alpha-cristobalite GeO2(001) slab (#92), 9.1 Å thick
functional: HSE06@PBE
electron affinity: 5.7 eV

ordered K0.5Na0.5SbO3 (#146)
functional: GGA-PBEsol
volume: 15 Å³ per atom

Cs2TiF6 (P-3m1), O substituting for F, 8.33% O
functional: revTPSS
net spin moment of the cell: 1 μB
largest spin moment on one atom: 0.728 μB

InGaSSe (P3m1), sheet, 3 layers
functional: PBE+D3(BJ)
hole mass (harmonic mean over directions): 2.222 m_e

polar orthorhombic HfO2(100) slab (#29), 10.4 Å thick
functional: r²SCAN
remark: doubtful: it includes the strain energy of another functional's geometry
surface energy: 1.6 J/m²

AsP2N5 (Cm)
functional: GGA-PBEsol
static permittivity: 11

GaBSb2 (#115)
functional: TPSS
calculated gap between filled and empty levels: 0.025 eV

Pb2PF(11-20) slab (#166), 6.2 Å thick
functional: GGA-PBE
surface energy: 0.5 J/m²

BaAu2PbO4(010) slab (#12), 7.6 Å thick
functional: GGA-PBE
electron affinity: 4.6 eV

alpha-LiAlO2(11-20) slab (#166), 7.0 Å thick
functional: rSCAN
remark: doubtful: it includes the strain energy of another functional's geometry
surface energy: 2.4 J/m²

FeSi-type OsSi(001) slab, 7.2 Å thick
functional: GGA-PBEsol
work function: 4.9 eV

ordered Sn0.25Si0.25Ge0.5 (#115)
functional: GGA-PBEsol
density of states within about 0.4 eV of the Fermi level: 0.059 states/eV per atom
shear modulus (Hill average): 40.79 GPa
Young's modulus (Hill average): 101.0 GPa
energy of mixing from SiGe and SnGe in the F-43m structure: 43.21 meV/atom
Poisson's ratio (Hill average): 0.238
longitudinal speed of sound in a polycrystal: 4.909 km/s

NbWO4 (I-4m2)
functional: GGA-PBE
volume: 11 Å³ per atom

Sr2TiTaO6 (P4/mmm)
functional: r²SCAN
density of states within about 0.4 eV of the Fermi level: 0.209 states/eV per atom

CoCuAl2(110) slab (#123), 10.2 Å thick
functional: r²SCAN
density of states within about 0.2 eV of the Fermi level: 0.330 states/eV per atom
largest spin moment on one atom: 1.188 μB

ordered Ge1.5Si1.5N4 (#5)
functional: GGA-PBE
lattice constant a: 9.434 Å
lattice constant b: 6.688 Å
lattice constant c: 6.623 Å